V3GaC2 (space group P63/mmc) | r²SCAN | g(E_F) 0.57 per eV per atom
Y3Au3Zn8 (space group C2/m) | r²SCAN | average volume per atom 18.1 Å³/atom